Formula & Case & Method & Remark & Result \\
\hline
gaseous tris(ethylcyclopentadienyl)yttrium (Y(EtCp)3) & Y atom (bonded to 15 C), isolated molecular species & PBEsol ΔSCF on r²SCAN+rVV10 geometries & its lab check passed, but lacked some of these elements; less sure for a transition metal in a compound & core-level Y 3d5/2 binding-energy shift (relative to Y bonded to 15 C in gaseous YCp3) -0.37 eV \\
bixbyite-phase Y2O3(111) after hydroxylation, with 3.1 OH/nm² in bridging positions & surface Y atom (bonded to 5 O, and to N of the adsorbate; 1.1 Å below the adsorbate-free surface's top heavy atom) beside the adsorbed product of the step OH* + aniline → NHPh* + H2O, 0.52 nm⁻² coverage & PBEsol ΔSCF on r²SCAN+rVV10 geometries & its lab check passed, but had no case like this; the product may have lower forms; less sure for a transition metal in a compound & core-level Y 3d5/2 binding-energy shift (relative to the substrate's own line) 0.30 eV \\